BiSr$_{2}$SbO$_{4}$BrCl (space group Pm) by LAK (remark: doubtful: it includes the strain energy of another functional's geometry) -> energy of mixing from Sr2Sb2O4BrCl and Sr2Bi2O4BrCl in the Pm structure -2.112 meV/atom